First-principles data

formula  symmetry  system  functional  remark  result
B2 NiAl(110)  -  12.1 Å thick layer  RPBE  -  density of states within about 0.2 eV of the Fermi level 0.474 states/eV per atom
ordered W0.5Mo0.5Si2(010)  Cmmm  11.7 Å thick layer  r2SCAN+SOC  -  density of states within about 0.2 eV of the Fermi level 0.289 states/eV per atom
Ta2WN3  -  (10-10)-oriented slab, ~9 Å thick, indexed on the ordered crystal's axes, outermost N replaced by As  DFT (PBE)  -  density of states within about 0.2 eV of the Fermi level 0.417 states/eV per atom
Li2AgCd  F-43m  -  DFT (PBEsol)  -  density of states within about 0.2 eV of the Fermi level 0.363 states/eV per atom; mean Fermi velocity 9.282 10⁵ m/s; shear modulus (Hill average) 12.77 GPa; Young's modulus (Hill average) 35.22 GPa; elastic constant C11 51.78 GPa; elastic constant C12 47.09 GPa
Ni3Sn2Bi2  C2/m  (001) surface, 10.5 Å film  r2SCAN meta-GGA  -  density of states within about 0.2 eV of the Fermi level 0.481 states/eV per atom
Ti3MoN2(010)  Imm2  8.3 Å thick layer  DFT (PBEsol)  -  density of states within about 0.2 eV of the Fermi level 0.867 states/eV per atom
TiSi(010)  Cmmm  8.4 Å thick layer  DFT (PBE)  -  density of states within about 0.2 eV of the Fermi level 0.870 states/eV per atom
Li2CaSi  P4/mmm  (110) surface, 10.0 Å film  PBEsol+D3(BJ)  doubtful  density of states within about 0.2 eV of the Fermi level 0.844 states/eV per atom
WMo2(001)  Fmmm  20.2 Å thick layer  DFT (PBE)  -  density of states within about 0.2 eV of the Fermi level 0.731 states/eV per atom
AuGaAl(11-20)  R-3m  4.3 Å thick layer  DFT (PBE)  doubtful  density of states within about 0.2 eV of the Fermi level 0.470 states/eV per atom
FeCo3(111)  Pm-3m  4.0 Å thick layer  vdW-DF-cx  -  density of states within about 0.2 eV of the Fermi level 1.291 states/eV per atom; spin polarisation near the Fermi level -79.63 %; largest spin moment on one atom 2.904 μB
ordered Zr0.5Ti0.5Si2(010)  Amm2  3.6 Å thick layer  DFT (PBE)  -  density of states within about 0.2 eV of the Fermi level 0.989 states/eV per atom
Ru(0001)  -  4.2 Å thick layer  r2SCAN meta-GGA  -  density of states within about 0.2 eV of the Fermi level 1.258 states/eV per atom
anatase IrO2  I41/amd  -  WC  -  density of states within about 0.2 eV of the Fermi level 0.590 states/eV per atom
MnCoPd2  Pmmm  -  revPBE  -  density of states within about 0.2 eV of the Fermi level 0.832 states/eV per atom; mean Fermi velocity 3.046 10⁵ m/s; spin polarisation near the Fermi level -64.79 %; largest spin moment on one atom 3.767 μB
Zr2Ag(001)  I4/mmm  6.0 Å thick layer  PW91  -  density of states within about 0.2 eV of the Fermi level 1.749 states/eV per atom
rock salt YAs(001)  Fm-3m  5.8 Å thick layer  DFT (PBEsol)  doubtful  density of states within about 0.2 eV of the Fermi level 0.049 states/eV per atom
PdAu4(001)  C2/m  18.0 Å thick layer  DFT (PBEsol)  -  density of states within about 0.2 eV of the Fermi level 0.348 states/eV per atom
In2BSb3  Imm2  -  r2SCAN meta-GGA  -  density of states within about 0.2 eV of the Fermi level 0.053 states/eV per atom
LiMg2(10-10)  R32  7.9 Å thick layer  DFT-LDA  doubtful  density of states within about 0.2 eV of the Fermi level 0.523 states/eV per atom
CoCuSn2(10-10)  P-3m1  10.3 Å thick layer  r2SCAN meta-GGA  -  density of states within about 0.2 eV of the Fermi level 0.704 states/eV per atom
ordered TiCl1.5Br1.5  R3  -  r2SCAN+rVV10  doubtful: the run may have ended in a false, metastable or unconverged electronic or spin state  density of states within about 0.2 eV of the Fermi level 0.762 states/eV per atom; spin polarisation near the Fermi level 100 %
TiNiCu(110)  I4mm  11.1 Å thick layer  DFT (PBEsol)  -  density of states within about 0.2 eV of the Fermi level 0.655 states/eV per atom
ZrSnS2Se2  Pm  -  optB88-vdW  -  density of states within about 0.2 eV of the Fermi level 0.175 states/eV per atom
MoCo  P4/mmm  -  r2SCAN meta-GGA  doubtful  density of states within about 0.2 eV of the Fermi level 0.546 states/eV per atom
MoPAs(110)  Cmc2_1  12.4 Å thick layer  DFT (PBEsol)  -  density of states within about 0.2 eV of the Fermi level 0.513 states/eV per atom
ordered W0.5Mo0.5C(11-20)  P-6m2  5.8 Å thick layer  r2SCAN meta-GGA  -  density of states within about 0.2 eV of the Fermi level 0.541 states/eV per atom
PbSn4  I-4m2  (100) surface, 7.0 Å film  DFT (PBEsol)  -  density of states within about 0.2 eV of the Fermi level 0.406 states/eV per atom
WC-type NbN(11-20)  -  8.9 Å thick layer  DFT (PBEsol)  -  density of states within about 0.2 eV of the Fermi level 0.566 states/eV per atom
ZnAl2  Immm  -  DFT-LDA  -  density of states within about 0.2 eV of the Fermi level 0.367 states/eV per atom
Co3NiB2  Fmm2  -  DFT (PBE)  -  density of states within about 0.2 eV of the Fermi level 1.204 states/eV per atom; spin polarisation near the Fermi level -52.89 %; largest spin moment on one atom 0.878 μB
rutile WO2(100)  -  7.4 Å thick layer  BLYP  -  density of states within about 0.2 eV of the Fermi level 0.395 states/eV per atom